{"formula": "perovskite-phase CaTiO3 with Y occupying 6 of the Ca sites and Al occupying 6 of the Ti sites in 8 formula units", "case": "one quasi-random cell, stress-free, space group Pm, pseudocubic axes a ≤ b ≤ c, single domain at 0 K and fixed strain", "xc": "PBEsol", "remark": "the same calculation in r2SCAN+rVV10 missed its lab check; the perovskite cell's tilts and polarity may come from its cation order; r2SCAN+rVV10 overestimates undoped CaTiO3's permittivity", "average total (electronic + ionic) dielectric constant": 22.5, "static dielectric constant ε0 in the a direction": 25.5, "b-axis static dielectric constant": 21.4, "εc(0)": 20.6}
{"formula": "Ti5Si3 (pentatitanium trisilicide)", "sg": "P63/mcm", "case": "vacancy-assisted Al migration, substitutional on the Ti site, paired with V_Ti", "xc": "optB86b-vdW on r2SCAN geometries", "remark": "the same calculation in r2SCAN missed its lab check", "Q at fixed vacancy concentration [eV]": 2.31}
{"formula": "MeSO3H adsorbed on Ru(0001), with a quarter layer of O in hcp hollows (2×2)", "case": "coverage 0.99 per nm², reacted: split into CH3SO3 (on Ru) and H (on O), 1 O-H bond opened", "xc": "r2SCAN+rVV10", "remark": "not checked against measurements; other products may be lower", "reactive adsorption energy E_ads vs. gas-phase adsorbate (more negative = stronger binding) [eV]": -2.14}
{"formula": "amorphous InGaZnO4 of low density (5.53 g/cm³)", "case": "In atom (neighbours O at 2.12, 2.16, 2.18, 2.22 and 2.33 Å; nearest metal Ga at 2.97 Å; 5.89 Å from the defect) at an O vacancy (charge +1; the missing O was bonded to 1 Ga and 2 Zn; nearest metals Ga at 1.8 Å, Zn at 1.9 Å, Zn at 2.2 Å, Zn at 3.2 Å and Zn at 3.5 Å)", "xc": "r2SCAN", "remark": "not checked against measurements; a learned potential made the glass; this method's Ga and In couplings were 30 to 70% too small in two measured radicals; the isotropic part lacks core polarization; this form is never the stable one in HSE06", "A_iso(¹¹⁵In) [MHz]": 652, "¹¹⁵In A-tensor principal value (smallest by absolute value) [MHz]": 621, "intermediate-magnitude principal value of the ¹¹⁵In hyperfine tensor [MHz]": 624, "¹¹⁵In hyperfine interaction along the principal axis of strongest coupling [MHz]": 712}
{"formula": "reaction Co(acac)2(g) + 2 SiH4(g) → CoSi2(s) + 3 C2H2(g) + 4 CO(g) + 8 H2(g)", "case": "acac: acetylacetonate", "xc": "optB88-vdW//rev-vdW-DF2", "remark": "this method missed its lab check, putting depositions too far uphill", "electronic contribution to the reaction energy [eV]": 11.39, "thermodynamic driving force as ΔG of reaction at 200 °C, each gas at 1 bar [eV]": 1.92, "thermodynamic driving force as ΔG of reaction at 300 °C, each gas at 1 bar [eV]": 0.26, "thermodynamic driving force as ΔG of reaction at 400 °C, each gas at 1 bar [eV]": -1.42}
{"formula": "an isolated pair of neutral Mo and Au atoms", "case": "lowest electronic state found, relative to the separate atoms", "xc": "scalar-relativistic ωB97M-V", "remark": "not checked against measurements", "potential energy of interaction with the atoms 1.4 Å apart [eV]": 42.23, "potential energy of interaction with the atoms 1.5 Å apart [eV]": 27.45, "potential energy of interaction with the atoms 1.6 Å apart [eV]": 17.67, "potential energy of interaction with the atoms 1.8 Å apart [eV]": 6.446, "potential energy of interaction with the atoms 2 Å apart [eV]": 1.358, "potential energy of interaction with the atoms 2.2 Å apart [eV]": -0.886}
{"formula": "Si0.5Ge0.5(100)-(2×1) with one H per dimer atom", "case": "etch step (*Ge)(*Si)SiF2 + HF(g) + H2O(g) → (*Si)SiF3 + *GeH + H2O(g) (HF breaking the Si-Ge back bond, with H2O as the proton's relay; once the site has reacted with 1 HF), starting bonds around one Si of the site, in Å: r(Si–F) = 1.60 and 1.60, r(Si–Si) = 2.35, r(Si–Ge) = 2.38, lateral cell area 1.22 nm²", "xc": "transition-state theory on r2SCAN+rVV10", "remark": "this method missed its lab check on barriers; a lower path may exist; one random arrangement of the alloy", "log10 of the rate constant (s⁻¹) from the adsorbed state at 25 °C": -5.5, "log10 of the rate constant (s⁻¹) from the adsorbed state at 250 °C": 1.5, "log10 of the rate constant (s⁻¹) from the adsorbed state at 600 °C": 5.3}
{"formula": "amorphous 1:3:2 indium-gallium-zinc oxide", "case": "In atom (bonded to 5 O at 2.08 to 2.21 Å), quenched structure 7, no defects", "xc": "r2SCAN", "remark": "such values missed their lab check, which had only other elements; a learned potential made the glass", "C_Q(¹¹⁵In) [MHz]": 257, "EFG tensor asymmetry": 0.36}